Computed values

## lone Nb ad-atom directly on MgO(100), with no layer in between
r2SCAN+rVV10 results
nearest-neighbor O distance at the saddle point of the minimum-barrier hop: 2.55 Å
elevation above the unadsorbed surface's outermost atom at the activated state of the easiest hop: 2.20 Å
QTAIM (Bader) charge at the saddle point of the lowest-barrier hop: -0.03 e
magnitude of the adatom's Hirshfeld spin moment at the transition state of the lowest-barrier hop: 4.28 Bohr magnetons

## VN (space group P-6m2), Zn migration by the vacancy mechanism, on V's site, paired with a vacancy of V
r²SCAN results
remark: this method missed its lab check; a structure wasn't relaxed in its final electronic state
Q at fixed vacancy concentration: 2.00 eV

## dissociation of adsorbed W(CH3)6 into adsorbed W(CH2)(CH3)5 and H on Cl-covered, Si-terminated tetragonal WSi2(112) (6.4 Cl nm⁻²), 1.24 nm² cell
rev-vdW-DF2 results
remark: this method missed its lab check on clean surfaces' barriers; the layer has a lower arrangement that the search missed; the surface itself rearranges; the layer rearranges into a higher form than its reference, and a lower one may exist; may include a further rebuilding of the surface; only an estimate, as no saddle converged
transition-state energy relative to the gas-phase reactant: 0.61 eV

## reaction Ir(C2H4)2(acac)* → Ir(C2H4)(acac)* + C2H4* on Ir(211) precovered with 2.2 Si per nm², 1.82 nm² cell, acac: acetylacetonate
optB88-vdW//rev-vdW-DF2 results
remark: the same calculation in rev-vdW-DF2 missed its lab check on clean surfaces' barriers; only an estimate, as no saddle converged; the clean surface's value is doubtful; it binds differently on the clean surface
ΔEa,app (covered − clean), with gas-phase reference states: -0.01 eV

## amorphous 1:4:1 indium-gallium-zinc oxide, Ga atom (bonded to 4 O at 1.81 to 1.88 Å) (the higher in coupling of 2 such), defect-free, quenched sample 4
r²SCAN results
remark: such values missed their lab check; a learned potential made the glass
⁷¹Ga quadrupolar coupling constant C_Q: 23.3 MHz
asymmetry parameter η of the electric field gradient tensor: 0.29

## H diffusion along the (21-31) twin boundary in hcp Ru
r²SCAN results
remark: this method missed its lab check
ΔE_seg (reference: most stable solute site in bulk Ru, negative = segregation favored): -0.42 eV

## gallium nitride GaN, (Mg_Ga + Mn_Ga) complex, charge +1, spin 1, about Cs symmetry, nucleus: Ga with 4 N at 1.89 to 2.06 Å, 3.24 Å from the atom with the most spin, mean of 2 alike
HSE06 results
remark: the isotropic part lacks core polarization
⁶⁹Ga A-tensor eigenvalue of least magnitude: 23.2 MHz
⁶⁹Ga A-tensor eigenvalue of intermediate magnitude: 23.5 MHz
gallium-69 hyperfine parameter along the principal axis of strongest coupling: 28.3 MHz

## h-BN, (C_N + V_N) complex, at the measured lattice, charge +1, spin 1/2, about Cs symmetry, nucleus: B with 2 N at 1.43 to 1.44 Å and 1 C at 1.54 Å, 1.54 Å from the atom with the most spin
r2SCAN on HSE06 geometries results
boron-11 quadrupole coupling constant (QCC): 4.05 MHz
Voronoi spin population of the atom: 0.019 electrons

## aqueous cleavage of the Si-O bond of Si(OH)3-OPO(OH)2 (a cluster model of phosphosilicate glass) by F⁻ with NH4⁺, 3 further explicit waters, etchant at 1 mol/L, its parts already together, associative path
PBE0-D3(BJ)/SMD//B3LYP-D4 results
remark: this method missed its lab check
Gibbs free energy barrier at 25 °C (largest rise from the reactants or any preceding minimum): 41.3 kJ/mol
log10 of the per-bond transition state theory rate in s⁻¹ at 25 °C with 1 M preformed etchant complex: 5.5

## aluminum nitride AlN, (Hf_Al + Si_Al) complex, charge -1, spin 1/2, about Cs symmetry, nucleus: N with 1 Si at 1.85 Å, 3 Al at 1.86 to 1.93 Å and 1 Hf at 2.93 Å, 2.93 Å from the atom with the most spin
HSE06 results
isotropic hyperfine parameter A_iso of ¹⁴N: 2.90 MHz
nitrogen-14 anisotropic hyperfine parameter (A∥ − a)/2: 1.33 MHz
CQ(¹⁴N): 0.74 MHz
ηQ: 0.11
Voronoi spin population of the atom: 0.042 electrons
PAW-sphere s spin population of the atom: 0.001 electrons

## [Zr(OH)4(H2O)2](aq) + C3H7NO3(aq) = [Zr(C3H6NO3)(OH)3(H2O)2](aq) + H2O, ligand, in any protonation state: L-serinate
PBE0-D3(BJ)/SMD//B3LYP-D4 with 12 explicit outer waters results
remark: not checked against measurements, and ωB97M-V/SMD's mean absolute error on binding constants is 2.5 log units
log K value for the reaction at 25 °C: 1.8

## clean hexagonal La2O3(0001), O atom (bonded to Mo, and to La of the surface; one of 2 alike) of intact adsorbed MoO2Cl2, coverage 0.83 per nm²
PBEsol ΔSCF on r2SCAN+rVV10 geometries results
remark: not checked against measurements; a little less sure, as it converged slowly
O 1s BE shift (reference: O attached to Mo in MoO2Cl2 vapor): -2.97 eV